[transition-state theory on r2SCAN-D4//PBE0-D3(BJ)] gas-phase reaction SiMe(NMe2)3 + H2O → Si(NMe2)3(OH) + CH4 (remark: not checked against measurements; the barrier from the reactants' complex may be much higher): log10(k′/s⁻¹), with k′ the pseudo-first-order rate constant at 100 Pa co-reactant and 200 °C = -18.9, log10(k′/s⁻¹), with k′ the pseudo-first-order rate constant at 100 Pa co-reactant and 300 °C = -15.3, log10(k′/s⁻¹), with k′ the pseudo-first-order rate constant at 100 Pa co-reactant and 400 °C = -12.8
[r²SCAN] sinoite (disilicon dinitride oxide), N_O–H_i, charge 0, Cs symmetry, local vibrational mode: the 2nd highest of 2, a bend or wag of H across its bond to N (remark: may lie within the host's longitudinal optical band): harmonic wavenumber ν̃ = 1246 cm^-1, harmonic vibrational frequency with the defect's ¹⁴N replaced by ¹⁵N = 1237 cm^-1
[binary-encounter-Bethe (BEB) theory on Hartree-Fock orbitals with an ωB97M-V threshold] gaseous AlCl2(NH2), name: amidodichloroaluminium (remark: not checked against measurements): total electron impact ionisation cross-section at 100 eV = 10.7 Å², total electron impact ionisation cross-section at 200 eV = 8.28 Å², total electron impact ionisation cross-section at 500 eV = 4.77 Å², total electron impact ionisation cross-section at 1000 eV = 2.86 Å²
[r²SCAN] Mn_Al at the Σ3 (111)[1-10] STGB in CsCl-type IrAl, most open Al substitutional site, solute coverage 1/0.62 nm⁻² (remark: not checked against measurements): solute segregation energy, referenced to a substitutional site in bulk IrAl (negative values favour segregation) = -0.07 eV
[r2SCAN+rVV10] 4-atom Ta cluster on the bare, p(2×2)-reconstructed Si(100) surface with buckled dimers (remark: this method missed its lab check; reactions weren't searched for, so a lower one may exist): energy of a surface-bond-breaking form relative to the ground-state intact form = 0.61 eV
[r2SCAN + Boltzmann transport with a constant mean free path] rock-salt yttrium monoselenide, geometry optimized at the r²SCAN level (remark: not checked against measurements; the lattice has imaginary phonons at 295 K in one or more functionals): relative resistivity change in a transverse magnetic field (orbital effect, averaged over three axes, B times mean free path of 100 T nm) = 0.69 %, relative resistivity change in a transverse magnetic field (orbital effect, averaged over three axes, B times mean free path of 1000 T nm) = 12 %, relative resistivity change from orbital motion in a longitudinal magnetic field, averaged over three axes at Bℓ = 100 T nm = 0.33 %, relative resistivity change from orbital motion in a longitudinal magnetic field, averaged over three axes at Bℓ = 1000 T nm = 2.8 %
[r2SCAN+rVV10 + transition-state theory with a kT/h prefactor] S vacancy in the near-interface region of amorphous Al2O3 on a single MoS2 layer, 1.5 Å into the monolayer MoS2 from interface 1, total charge +1, reaction: H in the S vacancy → the vacancy + H on a nearby anion (remark: one path at one site in one model; not checked against measurements): log10(k_forward [s⁻¹]), ZPE included, at 125 °C = -9.4, log10(k_forward [s⁻¹]), ZPE included, at 400 °C = 0.0, log10 k_r (s⁻¹, ZPE-corrected, T = 125 °C) = -16.1, log10 k_r (s⁻¹, ZPE-corrected, T = 400 °C) = -4.0
[harmonic transition-state theory on optB88-vdW//rev-vdW-DF2] the reaction CH2C(CH)O* → CH2C(C)O* + H* on Ru(0001) (remark: the same calculation in rev-vdW-DF2 missed its lab check on barriers): log10(k_f/s⁻¹) at 200 °C = 9.7, log10(k_f/s⁻¹) at 300 °C = 10.3, log10(k_f/s⁻¹) at 400 °C = 10.8, log10 of the reverse reaction rate per site in s⁻¹ at unit coverages and 300 °C = 7.6
[HSE06 on r2SCAN geometries] SiC (polytype 4H, P63mc) with 7.6×10²⁰ cm⁻³ of Te impurities at 1.56% occupancy of the Si sublattice, uncharged dopants in a regular array, each on a hexagonal site next to 4 carbon atoms, r2SCAN lattice as before doping, 3m symmetry at the dopant, SOC ignored (remark: not checked against measurements): theoretical E_C − E_V of the undoped host = 3.136 eV
[DD-r2SCAN] 4H-SiC (space group P63mc), Se migration by the vacancy mechanism, path: the lowest for long-range travel within one plane, on Si's site, paired with a vacancy of Si, charge +1 (remark: a rival form or path lies close; the supercell may bias an open shell's anisotropy; not checked against measurements): ΔP_min, lowest principal value of the transition-state elastic dipole tensor less the orientational average of the ground-state one (P > 0 for expansion) = 9.0 eV, intermediate principal value of the saddle-point elastic dipole tensor relative to the orientation-averaged ground state (positive = expansive) = 10.3 eV, ΔP_max, largest principal elastic dipole of the transition state after subtracting the orientation-averaged ground-state dipole (positive for dilatation of the crystal) = 26.8 eV
[r²SCAN] beta-silicon nitride, Si_N–V_N, charge -2, on the N site with 3 Si at 1.73 to 1.74 Å, atom: Si with 4 Si at 2.18 to 2.61 Å and 1 N at 2.81 Å, part of the defect: ground-state q_Bader(Si) = 0.90 e, change in Si Bader charge relative to the perfect crystal = -2.18 e
[r²SCAN] amorphous In-Ga oxide (In:Ga = 1:2), O atom (bonded to 3 Ga; 3.93 Å from the defect) at an O vacancy holding two H (charge +2; as one H on metal and a hydroxyl; the missing O was bonded to 4 Ga; nearest metals Ga at 1.8 Å, Ga at 2.0 Å, Ga at 2.2 Å, Ga at 2.2 Å and Ga at 3.3 Å) (remark: such values missed their lab check; a learned potential made the glass): ¹⁷O QCC (C_Q) = 5.17 MHz, electric field gradient asymmetry parameter = 0.32
[rev-vdW-DF2] CH2C(OH)CHCO adsorbate on Rh(111) (remark: this method missed its lab check on binding energies): adsorption Gibbs free energy ΔG_ads(T, p) at T = 200 °C and p = 10 Pa, harmonic approximation = -1.55 eV, adsorption Gibbs free energy ΔG_ads(T, p) at T = 300 °C and p = 10 Pa, harmonic approximation = -1.23 eV, adsorption Gibbs free energy ΔG_ads(T, p) at T = 400 °C and p = 10 Pa, harmonic approximation = -0.92 eV
[r2SCAN on r2SCAN+rVV10 geometries] freestanding Hf0.5Zr0.5O2 membrane with (-111) faces and 6 cation layers, derived from the monoclinic P21/c polymorph, Hf and Zr in alternate planes, bare, doped with 2 Y for Hf and 1 O vacancy per 44 Å² cell, dopants in the second cation layer (remark: not checked against measurements; includes a move of the O vacancy to the surface): dissolution energy of bixbyite Y2O3 with displaced host cations forming monoclinic HfO2 = 0.253 eV per Y, vacuum-level offset of the doped film minus that of the undoped film (dopant-side face relative to the opposite face) = -0.77 eV
[RPBE] one Cu adatom on strained Co(0001) (ε_xx = ε_yy = +3%): adatom–Co bond length (shortest) at the lowest-barrier diffusion transition state = 2.38 Å, height above the topmost atom of the clean surface at the saddle point of the lowest-barrier hop = 1.93 Å, q_Bader(TS), lowest-barrier hop = -0.03 e, magnitude of the adatom's Hirshfeld magnetic moment (spin only) at the easiest hop's transition state = 0.06 Bohr magnetons
[r2SCAN + a Boltzmann size-effect model] Cr3Si-type SnMo3, (001)-oriented single crystal, current direction [100], completely diffuse boundary scattering at the surfaces (remark: not checked against measurements; its bulk resistivity comes from a calculation that missed its lab check): resistivity at 295 K for a film thickness of 5 nm = 27.7 uOhm cm, resistivity at 295 K for a film thickness of 10 nm = 22.5 uOhm cm, resistivity at 295 K for a film thickness of 20 nm = 19.9 uOhm cm
[DD-PBE0] self-trapped-hole peroxide state (q = +2) in a-In-Ga-Zn-O with In:Ga:Zn = 4:2:3, mean value for sites at the upper valence band edge, Fermi level at E_c, measured from the defect-free film (remark: a learned potential made the glass; not checked against measurements, and a related check on crystals missed): energy of formation for charge state +2 = 3.63 eV
[DD-r2SCAN] monoclinic ZrO2 (space group P21/c), Ru on Zr's site, net spin 1 μB at charge -1 and 0 μB at charge -2 (remark: such values missed their lab check): emission linewidth at 0 K for electron capture by the -1 charge state = 0.50 eV
[r2SCAN+rVV10] amorphous Al2O3 surface with OH at an areal density of 7.2 nm⁻², surface O atom (bonded to H and 2 Al; donating an H bond to O; 2.5 Å below the adsorbate-free surface's top heavy atom) beside intact adsorbed SiH2I2, adsorbed at a surface density of 0.90 × 10¹⁴ per cm² (remark: one small patch, and a learned potential made the glass; the surface is metastable, as it has a lower form; partly dissociated, with a bond stretched by over 18%; a bond of the surface opens): bond distance R(O–H) = 1.01 Å, bond distance R(O–Al) = 1.80 Å, H···O hydrogen-bond length (as donor) = 1.61 Å
[PBEsol] Ta (space group Im-3m), (7 7 -2) surface, unreconstructed, vicinal to (110) (remark: not checked against measurements): surface formation energy = 2.81 J/m2
[r2SCAN+rVV10] pyridine adsorbed on GaN(0001), with OH on three in four of the top Ga atoms and H2O on the rest, coverage 0.95 per nm², intact (remark: the slab has an unscreened polarization field; the surface is metastable, as it has a lower form): deformation energy of the surface = 2.28 eV, deformation energy of the adsorbate = 0.08 eV, interaction energy (E_int) of the distorted fragments, adsorbate and surface = -3.12 eV, non-local dispersion part of the adsorption energy = -0.28 eV
[HSE06 ΔSCF on r2SCAN+rVV10 geometries] gaseous isocyanic acid (HNCO), C atom (bonded to O and N), molecule in vacuo: C 1s core-electron binding energy (CEBE) relative to vacuum after calibration to a single measured line = 296.12 eV, C 1s core-level shift with respect to C bound to 4 H atoms in gaseous CH4 = 5.28 eV
[r²SCAN] amorphous InGaZnO4 of low density (5.53 g/cm³), O atom (neighbours Ga at 1.80 Å (which has 4 O), Zn at 1.91 Å (4 O), Zn at 2.01 Å (4 O), Zn at 2.33 Å (4 O); 2.69 Å from the defect) at interstitial H (charge -1; as H on metal; nearest metals Zn at 1.7 Å, Zn at 1.9 Å, Zn at 2.1 Å, Ga at 2.7 Å and Zn at 2.7 Å) (remark: such values missed their lab check; a learned potential made the glass; usually not the lowest form at this charge; the sign means little, as η is near 1): ¹⁷O QCC (C_Q) = -3.69 MHz, electric field gradient asymmetry parameter = 0.95
[r²SCAN] amorphous Ga-Zn-O with Ga:Zn = 1:2, O atom (bonded to 1 Ga and 2 Zn; 3.19 Å from the defect) at an O vacancy (charge +2; the missing O was bonded to 1 Ga and 2 Zn; nearest metals Zn at 2.5 Å, Zn at 2.5 Å, Ga at 2.9 Å, Ga at 3.1 Å and Ga at 3.4 Å) (remark: not checked against measurements; a learned potential made the glass; includes a lasting rearrangement of the glass; without the cell's charged background, about 0.2 eV higher per unit of positive charge; with the core hole its sign may differ): initial-state ΔBE(O 1s) vs. the O mean in the defect-free film = -0.20 eV, initial-state chemical shift of the O 1s XPS binding energy from the same atom's defect-free value = 0.19 eV
[r²SCAN] oxygen interstitial near the heterointerface of an amorphous SiO2 film on amorphous InGaZnO4, in amorphous InGaZnO4, 3.0 Å away from interface 2, relaxed coordination 1 × In + 1 × O in charge state +1 and 3 × In in charge state -2 (remark: one site in one model; includes a wider rearrangement of the stack; the same calculation in HSE06 missed its lab check): U_eff = E(q+1) + E(q−1) − 2E(q) at q = 0 = 1.50 eV
[r2SCAN-D4//ωB97X-D3(BJ)] gas-phase oxidative addition of SiH2Cl2 to Co(CO)2(NO) to form CoH(SiHCl2)(CO)2(NO) (remark: the same calculation in ωB97M-V missed its lab check on transition metals' reaction enthalpies; spin-contaminated; the bond is only partly broken in the product): enthalpy change of the reaction at 298 K = -92.9 kJ mol⁻¹
[HSE06 on r2SCAN+rVV10 geometries] Y-substituted wurtzite GaN (16.7% cation-site substitution), (0001) epitaxial film, -1% biaxial strain, alloy modeled by one Ga40Y8N48 SQS, polarization reversal of 48 formula units along the lowest path found without constraints (remark: not checked against measurements): ΔE_sw (switching barrier) = 90.4 meV per formula unit
[transition-state theory on r2SCAN+rVV10] a-SiC:H with 42 at.% H (modeled as Si40C44H60), one Ne atom, at the migration bottleneck of one model cell, inside a ring containing 11 Si and 11 C, centre 1.62 Å from the nearest atom of the guest-free glass, minimum guest–host distance 2.01 Å (Ne–H) (remark: not checked against measurements; the glass is a bond-switching model; uncertain by an order of magnitude or more; a real film may be far more permeable): log10 permeability coefficient (mol m⁻¹ s⁻¹ Pa⁻¹) for that cell at 25 °C, dilute gas = -28.8, log10 permeability coefficient (mol m⁻¹ s⁻¹ Pa⁻¹) for that cell at 200 °C, dilute gas = -23.3, log10 permeability coefficient (mol m⁻¹ s⁻¹ Pa⁻¹) for that cell at 400 °C, dilute gas = -20.4
[ωB97M-V//ωB97X-D3(BJ)] the gas-phase dissociative ionization e⁻ + GeH2FCl → GeHFCl⁺ + H + 2 e⁻ (remark: not checked against measurements): thermodynamic threshold energy at 0 K = 11.93 eV
[HSE06 ΔSCF on r2SCAN+rVV10 geometries] AlN(0001) with 0.75 ML NH2 and 0.25 ML NH3 together capping every top Al atom, C atom (in C4HF5; bonded to H and 2 C) of reacted hexafluorobutadiene (split into C4HF5 (with H from the slab, on N) and F (with no bond to the surface)), adsorbed at a surface density of 1.00 × 10¹⁴ per cm² (remark: its lab check passed, but had no case like this; the slab has an unscreened polarization field; the slab's own field lowers the top's lines by roughly 0.55 eV against the substrate's; other products may be lower): C 1s BE (vs. E_vac of the adsorbate-free surface, one-point calibration to experiment) = 288.85 eV
[B2GP-PLYP-D3(BJ)//ωB97X-D3(BJ)] the gas-phase dissociation GeMe2F2 → GeMe2F + F (remark: not checked against measurements): energy required to break the bond at T = 0 K = 5.72 eV
[LAK + Landauer transport] C-decorated interface (3.5 C/nm²) between two L1_2-phase Al3Sc(111) crystals, from bottom to top, no twist between close-packed directions, aligned leads (remark: the same calculation in r2SCAN missed its lab check on sharp joins of pure metals; an idealized interface; a lower structure may exist): specific resistance (resistance × area) = 1.14 fΩ m², average electron reflection coefficient = 38.1 %, Landauer conductance per unit cross-sectional area = 0.3340 ×10¹⁵ S/m²